Simulation summary

- CaYAuGe (F-43m), Ga substituting for Ge, 1 in 8: HSE density of states within about 0.4 eV of the Fermi level 0.243 states/eV per atom
- tetragonal Fe2PdNi (I4/mmm, tetragonal), (100)-oriented surface, 5.4 Å thick layer: HSE (remark: doubtful: it includes the strain energy of another functional's geometry) surface energy 1.80 J/m2